DFT results

Crystal & Symmetry & Method & Volume [Å³/atom] \\
\hline
SrAlGaPo$_{4}$ & I222 & vdW-DF-cx & 34.3 \\